optB88-vdW predicts that Ni4Bi3PTe4 (space group P3m1) (remark: doubtful: it includes the strain energy of another functional's geometry) has an enthalpy of mixing ΔH_mix from the P3m1 end members NiPTe and NiBiTe of 4.325 meV atom⁻¹.